Calculated properties

crystal	symmetry	system	theory	remark	result
pristine CoSi₂(111) terminated by a complete Si–Co–Si triple layer	-	Mo atom (in F4Mo; bonded to 4 F, and to Co of the surface) of reacted MoF6 (split into F4Mo (on Co and Si) and 2 × F (on Si)), surface concentration Γ = 0.91 nm⁻²	r2SCAN ΔSCF on r2SCAN+rVV10 geometries	its lab check passed, but had no case like this; its calibration, in a metal, may not carry over; other products may be lower; less sure for a transition metal in a compound	BE(Mo 3d5/2) relative to the Fermi edge with single-line experimental calibration 229.99 eV
bare Mo(110)	-	reaction Ru(tmm)(CO)3 → C7H5O3Ru* + H* (by C-H scission; Ru(tmm)(CO)3 = tricarbonyl(trimethylenemethane)ruthenium) at a full inhibitor layer of bis(dimethylamino)dimethylsilane (bound by SiMe2(NMe2)2 → SiC6H17N2* + ½ H2; 2.0 per nm²), 1.54 nm² cell	optB88-vdW//r2SCAN+rVV10	not checked against measurements; the inhibitors move aside, over an unknown barrier	E(adsorbed products) − E(separated reactants) -0.71 eV
gas-phase reaction MoHF3 → MoF2 + HF	-	-	CCSD(T)//PBE0-D3(BJ)	not checked against measurements	molar enthalpy of reaction, Δ_rH_m, at 298 K 198.3 kJ/mol
N-terminated rock-salt TaN(111) / Al-terminated θ-CuAl2(110) junction	-	lower crystal first, 7:3 ratio of surface cells, max. strain 1.6%, 17° between close-packed directions of adjacent crystals	DFT (r2SCAN)	this method missed its lab check; an idealized interface	work of adhesion (W_adh) between the lower TaN slab and the upper CuAl₂ slab 0.85 J/m2
gas-phase reaction between TaCl₅ and SiCl₃ yielding TaCl₄ and SiCl₄ by abstraction	-	-	ωB97X-D3(BJ)	-	Ta–Cl bond distance (reacting bond, first reactant) 2.27 Å; Ta-Cl Mayer BO (reacting bond, reactant 1) 1.22; q_Hirshfeld(Ta) in the first reactant 0.61 e
the aqueous cleavage of the Si-Si bond of SiH(SiH3)(OH)-SiH3 (a cluster model of silicon) by F⁻	-	3 further explicit waters, etchant at 1 mol/L, associative path	ωB97M-V/C-PCM//B3LYP-D4	this method missed its lab check; no saddle was found, so a constrained structure stands in for it	ΔG(TS2, Si–Si cleavage) vs. separated reactants at 25 °C 46.5 kJ/mol
the gas-phase dissociative ionization e⁻ + AlMe(NH3) → AlMe + NH3⁺ + 2 e⁻	-	-	PBE0-D3(BJ)//ωB97X-D3(BJ)	not checked against measurements	0 K thermochemical threshold energy 10.48 eV
clean RuAl(110)	-	surface Ru atom (bonded to 6 Al and 4 Ru, and to O of the adsorbate; 0.1 Å above the adsorbate-free surface's top heavy atom) beside intact adsorbed H2O, surface concentration Γ = 1.00 nm⁻²	PBEsol ΔSCF on r2SCAN+rVV10 geometries	its lab check passed, but had no case like this	Ru 3d5/2 binding energy shift relative to the substrate peak 0.11 eV
Ru(0001)-(2×2) with 0.25 ML of O in hcp sites	-	C atom (bonded to H and 2 C, and to Ru of the surface; one of 6 alike) of intact adsorbed benzene, surface concentration Γ = 0.99 nm⁻²	PBEsol ΔSCF on r2SCAN+rVV10 geometries	its lab check passed, but had no case like this	BE(C 1s) relative to the Fermi edge with single-line experimental calibration 284.24 eV
aluminum substituting for titanium at the 180-degree domain wall on (100) in tetragonal BaTiO₃	-	a and b fixed to the SrTiO₃ lattice, q = -1, defect site (0.5, 0.5, 0.5) in the paraelectric reference cell, 65 Å² of wall per defect, wall kept planar as it moves	HSE06 on r2SCAN+rVV10 geometries	not checked against measurements; uncorrected for its images' field, which can attract the wall; may not be converged with the cell's length	activation energy for the domain wall to step through the defect (easier direction) 0.270 eV; domain-wall step barrier through the defect, harder direction 0.271 eV; largest overall uphill energy for the domain wall to get past the defect, easier of the two directions 0.421 eV; Ea for domain-wall motion past the defect (overall, hard direction) 0.422 eV
non-crystalline In–Ga–Zn oxide with [In]:[Ga]:[Zn] = 2:2:1	-	O atom (neighbours Zn at 1.89 Å (which has 4 O), In at 2.05 Å (5 O), In at 2.07 Å (6 O)), quenched sample no. 2, free of defects, convolved with a 1 eV broadening function, energies calibrated on the observed peak of ZnO	r2SCAN with a full core hole	such values missed their lab check; a learned potential made the glass	photon energy of the 5th of 5 absorption maxima at the oxygen K edge 542.4 eV
clean (110) surface of tungsten	-	reaction Mo(NMe2)4 → C8H23MoN4* + H* (by C-H scission; Mo(NMe2)4 = tetrakis(dimethylamido)molybdenum) at a full inhibitor layer of acetylacetone (enol) (bound by Hacac → C5H7O2* + ½ H2; 2.7 per nm²), less one molecule per cell,, 1.48 nm² surface unit cell	rev-vdW-DF2//r2SCAN+rVV10	not checked against measurements; an unconfirmed saddle; its electronic state is in doubt	ETS − EIS, with the adsorbed state as initial state (IS) 0.65 eV
low-k OSG hydrolysis in water with H₃PO₄ assisting (cluster Si(CH₃)₂(OH)-OSi(OH)₃, Si-O bond broken)	-	3 added explicit waters, c(etchant) = 1 mol/L, along the associative path	r2SCAN-D4/SMD//B3LYP-D4	this method missed its lab check; the change with temperature is unreliable	per-bond log10 TST rate (rate in s⁻¹) for 1 M etchant at T = 80 °C -3.5; per-bond log10 TST rate (rate in s⁻¹) for 1 M etchant at T = 160 °C -2.5
GaN (gallium nitride)	-	Mn_Ga center, lowest-energy structure taken separately for each charge	hybrid DFT (HSE06)	not checked against measurements	ΔE^f (q = 0, hydrostatic, ΔV/V0 = -1.5%) 26 meV; ΔE^f (q = 0, hydrostatic, ΔV/V0 = +1.5%) -26 meV; strain-induced shift in formation energy under -2% in-plane biaxial strain on (001), charge state q = 0 12 meV; strain-induced shift in formation energy under +2% in-plane biaxial strain on (001), charge state q = 0 -182 meV; ΔE_form (-1% strain, uniaxial stress ∥ [100], q = 0, most stable orientation) -20 meV; ΔE_form (+1% strain, uniaxial stress ∥ [100], q = 0, most stable orientation) -44 meV
clean NiAl(110)	-	surface Al atom (bonded to 6 Ni and 4 Al, and to Br of the adsorbate; 0.1 Å above the adsorbate-free surface's top heavy atom; one of 4 alike) beside intact adsorbed TiBr4, surface concentration Γ = 1.08 nm⁻²	PBEsol ΔSCF on r2SCAN+rVV10 geometries	its lab check passed, but had no case like this; its calibration, in a metal, may not carry over	BE(Al 2p3/2) relative to the Fermi edge with single-line experimental calibration 72.80 eV
hexagonal TaN (tantalum nitride)	P6̄m2	WC-type crystal, 1D strain normal to (0001), transverse cell dimensions held constant	DFT (r2SCAN)	past the first instability in r2SCAN	volume change at 33% tensile strain 33.0 %; volume change at 36% tensile strain 36.0 %; volume change at 39% tensile strain 39.0 %